Relaxed structures from a DFT study of the reaction Ru(C2H5)Cp(CO)2* + O* → Ru(C2H5)(CO)2* + cyclo[CH(O)CHCHCHCH]* on Ru(10-15) precovered with 5.9 O per nm²

They can include metastable forms and reference structures, such as a clean host or a free molecule. Learned potentials proposed many of the starting structures, and made any amorphous part.

A slab (O10Ru100), relaxed in rev-vdW-DF2 with the first 50 atoms held:
110
Lattice="14.2115 0 0 -6.4626 11.9131 0 0 0 25" pbc="T T F"
Ru 7.378 0.919 6
Ru 6.086 3.301 6
Ru 4.793 5.684 6
Ru 3.501 8.067 6
Ru 2.208 10.449 6
Ru 0.273 0.148 6.134
Ru -1.02 2.53 6.134
Ru -2.312 4.913 6.134
Ru -3.605 7.296 6.134
Ru -4.897 9.678 6.134
Ru 4.793 1.058 6.803
Ru 3.501 3.441 6.803
Ru 2.208 5.824 6.803
Ru 0.916 8.206 6.803
Ru -0.377 10.589 6.803
Ru 11.899 0.287 6.937
Ru 10.607 2.67 6.937
Ru 9.314 5.053 6.937
Ru 8.022 7.435 6.937
Ru 6.729 9.818 6.937
Ru 2.208 1.198 7.607
Ru 0.916 3.581 7.607
Ru -0.377 5.963 7.607
Ru -1.669 8.346 7.607
Ru -2.962 10.729 7.607
Ru 9.314 0.427 7.741
Ru 8.022 2.81 7.741
Ru 6.729 5.192 7.741
Ru 5.437 7.575 7.741
Ru 4.144 9.957 7.741
Ru -0.377 1.338 8.411
Ru -1.669 3.72 8.411
Ru -2.962 6.103 8.411
Ru -4.254 8.485 8.411
Ru -5.547 10.868 8.411
Ru 6.729 0.567 8.544
Ru 5.437 2.949 8.544
Ru 4.144 5.332 8.544
Ru 2.852 7.714 8.544
Ru 1.559 10.097 8.544
Ru 11.25 1.477 9.214
Ru 9.957 3.86 9.214
Ru 8.665 6.242 9.214
Ru 7.372 8.625 9.214
Ru 6.08 11.008 9.214
Ru 4.144 0.706 9.348
Ru 2.852 3.089 9.348
Ru 1.559 5.471 9.348
Ru 0.267 7.854 9.348
Ru -1.026 10.237 9.348
Ru 8.674 1.623 10.023
Ru 7.38 4.004 10.02
Ru 6.085 6.385 10.013
Ru 4.796 8.77 10.02
Ru 3.505 11.15 10.022
Ru 1.54 0.838 10.101
Ru 0.261 3.219 10.133
Ru -1.023 5.608 10.123
Ru -2.31 8.001 10.122
Ru -3.613 10.373 10.132
Ru 6.069 1.757 10.817
Ru 4.786 4.136 10.811
Ru 3.483 6.507 10.792
Ru 2.192 8.903 10.793
Ru 0.89 11.288 10.796
Ru 11.873 3.373 10.929
Ru 10.579 5.748 10.913
Ru 9.295 8.114 10.912
Ru 8.004 10.492 10.93
Ru 13.163 0.97 10.953
Ru 2.182 4.302 11.622
Ru 0.896 6.643 11.631
Ru -0.396 9.053 11.62
Ru -1.661 11.403 11.621
Ru 10.598 1.152 11.706
Ru 3.527 1.917 11.654
Ru 9.3 3.51 11.71
Ru 8.003 5.888 11.719
Ru 6.74 8.239 11.705
Ru 5.393 10.638 11.85
Ru -0.399 4.374 12.328
Ru -1.742 6.78 12.325
Ru -3.047 9.149 12.344
Ru 0.811 2.054 12.376
Ru -4.3 11.494 12.37
Ru 8.015 1.238 12.463
Ru 6.724 3.65 12.475
Ru 5.407 6.046 12.46
Ru 4.128 8.454 12.507
Ru 2.872 10.768 12.514
Ru 10.012 6.939 13.078
Ru 11.288 4.594 13.185
Ru 8.667 9.407 13.165
O 2.421 1.328 13.263
Ru 12.607 2.098 13.268
Ru 4.246 3.865 13.349
Ru 1.533 8.538 13.333
Ru 7.305 11.737 13.286
Ru 5.556 1.456 13.351
Ru 2.891 6.226 13.351
Ru 0.336 10.943 13.354
O 4.464 10.129 13.598
O 11.613 3.373 14.48
O 7.757 10.163 14.529
O 6.066 0.19 14.685
O 12.929 0.847 14.657
O 4.891 2.655 14.684
O 3.463 4.982 14.684
O 1.956 7.232 14.67
O 0.656 9.6 14.665
